DFT results

According to LDA (VWN), CsMnSb (P4/nmm) has a magnetic moment of 0.00 Bohr magnetons per atom.